Simulation summary

| Crystal | Case | Functional | Remark | Result |
|---|---|---|---|---|
| otherwise clean 2×1-reconstructed Si(001) surface | reaction CH3* + H* → CH4(g) (recombinative desorption) at facing atoms of two dimer rows (Si-CH3 and Ge-H), 2.36 nm² supercell | HSE06-D3(BJ)//r2SCAN+rVV10 | r2SCAN+rVV10 missed its lab check on barriers; a bare dimer is flat rather than buckled in some state; a spin crossing wasn't calculated; a structure isn't fully relaxed | activation barrier for the reverse reaction, starting from the adsorbed products 1.12 eV |
| bare TiN(100) | Cl atom (bonded to Si, and to Ti of the surface; one of 2 alike) of intact adsorbed SiCl2, coverage 0.86 per nm² | PBEsol ΔSCF on r2SCAN+rVV10 geometries | not checked against measurements | Cl 2p3/2 BE shift (after adding the work function of the surface without adsorbates, reference: Cl attached to Si in SiCl2 vapor) -3.37 eV |
| w-AlN | Be_Al–Ge_Al complex, charge +1, spin 1/2, about C1 symmetry, nucleus: Ge with 4 N at 1.87 to 1.88 Å, part of the defect, 3.75 Å from the atom with the most spin | r2SCAN on HSE06 geometries | - | atomic spin population (Voronoi partitioning) 0.000 electrons |
| InGaZnO4 in the amorphous state | reaction Zn-O + CH3OH → Zn-OCH3 + H-O of one molecule with one Zn-O bond, attack on Zn in one ZnO5 unit, breaking a representative 1.99 Å bond to O with 3 Zn and 1 Ga neighbors at 101°, 105° and 132° to that bond | r2SCAN+rVV10 | this method missed its lab check on reaction energies; a learned potential made the glass; other bonds change too; the search is unsure in glasses with a metal | G(products) − G(reactants) at 25 °C with each gas at 1 bar 3.03 eV; G(products) − G(reactants) at 400 °C with each gas at 1 bar 3.74 eV; G(products) − G(reactants) at 900 °C with each gas at 1 bar 4.65 eV |